crystal & case & method & remark & result \\
\hline
bare Pnma-NiSi(010) (shortest cell edge along b) & surface Ni atom (bonded to 4 Si, and to Mg of the adsorbate; level with the adsorbate-free surface's top heavy atom) beside reacted MgCp2 (split into C5H5Mg (on Ni) and C5H5 (on Ni and Si)), adsorbed at a surface density of 0.89 × 10¹⁴ per cm² & RPBE ΔSCF on r2SCAN+rVV10 geometries & its lab check passed, but had no case like this; the thin slab distorts; the surface is metastable, as it has a lower form; its calibration, in a metal, may not carry over; other products may be lower & Ni 2p3/2 binding energy (referenced to the Fermi level, calibrated to one measured line) 853.05 eV \\
bare NiAl(110) & surface Ni atom (bonded to 6 Al and 4 Ni, and to C of the adsorbate; level with the adsorbate-free surface's top heavy atom) beside reacted Ni(CO)4 (split into C3NiO3 (on Al and Ni) and CO (on Ni)), coverage 1.08 per nm² & RPBE ΔSCF on r2SCAN+rVV10 geometries & its lab check passed, but had no case like this; other products may be lower & Ni 2p3/2 binding energy (referenced to the Fermi level, calibrated to one measured line) 853.72 eV; Ni 2p3/2 relative binding energy (substrate line set to zero) 0.84 eV \\